SCAN run on ordered Sr1.5Ca0.5Mg [P4/mmm] finished: density of states N(E) averaged over approximately E_F ± 0.2 eV = 0.950 states/eV per atom